With HSE06 on r²SCAN geometries, we obtain for a Ga atom (neighbours O at 1.81, 1.83 and 1.90 Å; H at 1.59 Å; nearest metal Ga at 3.07 Å; 1.59 Å from the defect) at interstitial H (charge -1; as H on metal; nearest metals Ga at 1.6 Å, In at 2.2 Å, Ga at 3.0 Å, Zn at 3.0 Å and Ga at 3.3 Å) in amorphous In-Ga-Zn-O (In:Ga:Zn = 2:3:1) (remark: such values missed their lab check; a learned potential made the glass; usually not the lowest form at this charge; includes a lasting rearrangement of the glass) a C_Q (e²qQ/h) of ⁷¹Ga of 12.6 MHz and a quadrupolar asymmetry of 0.39.
With HSE06 on r²SCAN geometries, we obtain for a Ga atom (bonded to 4 O; 3.59 Å from the defect) at an O vacancy holding two H (charge +2; as one H on metal and a hydroxyl; the missing O was bonded to 4 Ga; nearest metals Ga at 1.8 Å, Ga at 2.1 Å, Ga at 2.2 Å, Ga at 2.4 Å and Ga at 3.3 Å) in amorphous Ga2O3 (remark: such values missed their lab check; a learned potential made the glass) a C_Q (e²qQ/h) of ⁷¹Ga of -18.4 MHz.
Calculations on a Ga atom (bonded to 4 O; 2.87 Å from the defect) at an O vacancy holding one H (charge +1; as H on metal; the missing O was bonded to 1 In, 2 Ga and 1 Zn; nearest metals Zn at 1.9 Å, In at 2.0 Å, Ga at 2.4 Å, Ga at 2.9 Å and Ga at 3.2 Å) in amorphous In-Ga-Zn-O (In:Ga:Zn = 1:2:1) with r2SCAN meta-GGA (remark: such values missed their lab check; a learned potential made the glass; includes a lasting rearrangement of the glass) yield a C_Q (e²qQ/h) of ⁷¹Ga of 17.9 MHz and a quadrupolar asymmetry of 0.42.
Calculations on a Ga atom (bonded to 4 O; to 5 O without the defect; 2.57 Å from the defect) at an O vacancy (charge +2; the missing O was bonded to 1 In, 1 Ga and 2 Zn; nearest metals Zn at 2.1 Å, Zn at 2.1 Å, In at 2.4 Å, Ga at 2.6 Å and In at 3.0 Å) in amorphous In-Ga-Zn-O (In:Ga:Zn = 2:1:3) with r2SCAN meta-GGA (remark: such values missed their lab check; a learned potential made the glass) yield a C_Q (e²qQ/h) of ⁷¹Ga of 24.9 MHz and a quadrupolar asymmetry of 0.76.
With LAK on r²SCAN geometries, we obtain for a Ga atom (bonded to 4 O; 3.43 Å from the defect) at an O vacancy holding two H (charge 0; as two H on metals; the missing O was bonded to 1 In, 1 Ga and 1 Zn; nearest metals Ga at 1.8 Å, Zn at 2.2 Å, In at 2.3 Å, Zn at 2.8 Å and Ga at 3.6 Å) in amorphous InGaZnO4 (remark: such values missed their lab check; a learned potential made the glass; includes a lasting rearrangement of the glass; the sign means little, as η is near 1) a C_Q (e²qQ/h) of ⁷¹Ga of -13.3 MHz.
Calculations on a Ga atom (bonded to 4 O at 1.79 to 1.94 Å) in amorphous In-Ga-Zn oxide (In:Ga:Zn = 2:2:1) (defect-free, quenched sample 1) with LAK on r²SCAN geometries (remark: such values missed their lab check; a learned potential made the glass) yield a C_Q (e²qQ/h) of ⁷¹Ga of 21.8 MHz.
With r2SCAN meta-GGA, we obtain for a Ga atom (bonded to 4 O at 1.80 to 1.91 Å) (the lower in coupling of 2 such) in amorphous In-Ga-Zn-O (In:Ga:Zn = 2:1:1) (defect-free quenched configuration #1) (remark: such values missed their lab check; a learned potential made the glass) a C_Q (e²qQ/h) of ⁷¹Ga of 16.2 MHz and a quadrupolar asymmetry of 0.57.
Calculations on a Ga atom (bonded to 5 O; 3.36 Å from the defect) at interstitial H (charge -1; as H on metal; nearest metals Ga at 1.5 Å, Zn at 1.7 Å, Ga at 2.9 Å, Ga at 3.3 Å and Ga at 3.4 Å) in amorphous In-Ga-Zn-O (In:Ga:Zn = 1:4:1) with r2SCAN meta-GGA (remark: such values missed their lab check; a learned potential made the glass; usually not the lowest form at this charge) yield a C_Q (e²qQ/h) of ⁷¹Ga of 11.7 MHz and a quadrupolar asymmetry of 0.68.